Computed values

B6 Sc1 Zr2 in No. 191 by r2SCAN → ΔH_f -1.0 eV atom⁻¹
As3 Ca2 Ga1 In1 Pt1 in No. 164 by r²SCAN+rVV10 → ΔH_f -0.9 eV atom⁻¹
half-Heusler HfIrSb in F-43m by r²SCAN+rVV10 → ΔH_f -1.0 eV atom⁻¹
Bi1 La3 S6 in No. 148 by r²SCAN+rVV10 → ΔH_f -2.0 eV atom⁻¹
SiSeS in C2/m by r2SCAN → ΔH_f -0.6 eV atom⁻¹
PdCdAs in F-43m by r2SCAN → ΔH_f -0.2 eV atom⁻¹
Al2 Ba3 Si3 in No. 189 by vdW-DF3-opt2 → ΔH_f -0.4 eV atom⁻¹
Fe1 Ge1 W1 in No. 216 by r2SCAN → ΔH_f 0.0 eV atom⁻¹
F3 N1 in No. 160 by r²SCAN+rVV10 → ΔH_f -0.6 eV atom⁻¹
O14 V2 W3 in No. 13 by r²SCAN+U → ΔH_f -2.2 eV atom⁻¹
Ba2 Bi2 Nb2 O12 Ti1 in No. 166 by HSE06 → ΔH_f -2.5 eV atom⁻¹
Be1 P1 in No. 61 by r²SCANh → ΔH_f -0.3 eV atom⁻¹
Cd1 Cr2 Te3 in No. 119 by r²SCAN+rVV10 → ΔH_f -0.3 eV atom⁻¹
Ga2 Mo1 N4 in No. 148 by r2SCAN → ΔH_f -0.4 eV atom⁻¹
Ge4 Mo11 Sc9 Si12 in No. 6 by r2SCAN → ΔH_f -0.7 eV atom⁻¹
I2 Mg1 Sb2 in No. 166 by HSE06+D3 → ΔH_f -0.7 eV atom⁻¹
Ni1 O2 Pt1 in No. 53 by r²SCAN+U → ΔH_f -0.8 eV atom⁻¹
Nb2 O6 Ta1 Y1 in No. 20 by r2SCAN → ΔH_f -3.0 eV atom⁻¹
Nb1 O6 Ti1 Y1 in No. 14 by r2SCAN → ΔH_f -3.4 eV atom⁻¹
(NF3)(CF4) in Pc by HSE06+D3 → ΔH_f -1.3 eV atom⁻¹
Cr1 Hg3 O6 in No. 152 by r2SCAN → ΔH_f -1.0 eV atom⁻¹
Rh5Si3 in Pbam by r2SCAN → ΔH_f -0.8 eV atom⁻¹
Sb1 Sn4 Te7 in No. 164 by vdW-DF-cx → ΔH_f -0.2 eV atom⁻¹
ordered InAs0.6P0.4 in No. 44 by r²SCAN+rVV10 → ΔH_f -0.4 eV atom⁻¹
Mo1 Se2 in No. 157 by r²SCAN+rVV10 → ΔH_f -0.6 eV atom⁻¹ [lab value: Mo1 Se2 (P63/mmc): formation enthalpy -234.4 kJ/mol (298 K, fluorine combustion calorimetry)]
Bi4 Pb7 Se2 Te11 in No. 12 by r²SCAN+rVV10 → ΔH_f -0.4 eV atom⁻¹
V2Mo2C3 in C2/m by r2SCAN → ΔH_f -0.3 eV atom⁻¹
Pt3 W1 in No. 194 by r2SCAN → ΔH_f -0.2 eV atom⁻¹
Hf1 O1 Zr1 in No. 157 by r2SCAN → ΔH_f -1.9 eV atom⁻¹
Ir6 Li3 Mo2 Sc1 in No. 164 by r²SCAN+rVV10 → ΔH_f -0.3 eV atom⁻¹
TlInO2 in Ima2 by r2SCAN → ΔH_f -1.3 eV atom⁻¹
Cr4 La3 O16 Y1 in No. 1 by r²SCAN+U → ΔH_f -2.8 eV atom⁻¹